Calculated properties

Q: What does PBE+D3(BJ) give for Sb2Se2Te [R-3m] (-2% biaxial strain in the (0001) plane)?
A: The lowest optical phonon at the zone centre (negative if imaginary) is 58.10 cm⁻¹.

Q: What does GGA-PBE give for Fe2Ni [I4/mmm, #139] (at a pressure of 3 GPa)?
A: The volume is 11.3 Å³ per atom.

Q: What does PET-MAD-S 1.6 (machine-learned potential) give for Sr2Cu3InO7 [Pmmm, #47] (at a pressure of 2 GPa)?
A: The volume is 12.0 Å³ per atom.

Task: estimate the GGA-PBEsol result for a 2D slab of SnSeTe (remark: doubtful).
Answer: work function 5.31 eV

Task: estimate the GGA-PBE result for SnGe3O8 [Pmmm, #47].
Answer: electron effective mass 0.18 electron masses

Task: estimate the PET-MAD-S 1.6 (machine-learned potential) result for In3Al3AsSb5 [P3m1, #156].
Answer: lowest optical phonon at the zone centre (negative if imaginary) 25.65 cm⁻¹

Q: What does GGA-PBE give for Cs2BrI [P4/mmm, #123] (ε_biax = -0.5% in the (001) plane)?
A: The lattice constant a is 4.500 Å, the lattice constant c is 9.082 Å, the density is 4.267 g/cm³, the mean distance to the nearest neighbour is 3.878 Å, the shortest distance from Br to its first shell of neighbours is 3.846 Å and the longest distance from Br to its first shell of neighbours is 3.846 Å.

Task: estimate the r2SCAN meta-GGA result for zinc silicon nitride [R3m, #160] (at a pressure of 5 GPa).
Answer: lattice constant a 3.027 Å, lattice constant c 15.42 Å, density 4.947 g/cm³, mean distance to the nearest neighbour 1.763 Å, shortest distance from Si to its first shell of neighbours 1.636 Å and longest distance from Si to its first shell of neighbours 1.636 Å

Q: What does PET-MAD-S 1.6 (machine-learned potential) give for TiPtCuAl3 [Amm2, #38] (at a pressure of 3 GPa)?
A: The volume is 14.2 Å³ per atom.

Task: estimate the GGA-PBEsol result for KLaAu4O8 [I-4, #82].
Answer: formation energy -1.10 eV per atom

Q: What does GGA-PBE give for ScGaAl2N4 [Pm, #6]?
A: The calculated band gap is 3.24 eV.

Q: What does HSE06@PBE give for CaCdI4 [P2/m]?
A: The calculated band gap is 3.19 eV.

Task: estimate the WC result for PtAg3 [Pm-3m, #221].
Answer: mean Fermi velocity 8.153 10⁵ m/s

Task: estimate the r2SCAN meta-GGA result for Sr2CaMn2O7 [Cmcm, #63].
Answer: largest spin moment on one atom 2.760 μB

Task: estimate the GGA-PBE result for zinc-blende magnesium oxide.
Answer: energy relative to the rocksalt structure 105.2 meV/atom

Q: What does WC give for a sheet of SnGeO2 (+1.2% uniaxial strain along a shortest lattice vector)?
A: The electron affinity is 2.53 eV.